* monoclinic lithium metagermanate (space group C2/m, no. 12): r2SCAN meta-GGA shear modulus 89.5 GPa, elastic modulus (E) 217 GPa
* rhombohedral Mn3Cr2O8 (manganese chromium oxide) (space group R-3m, no. 166): r2SCAN meta-GGA formation energy from the elements -1.98 eV atom⁻¹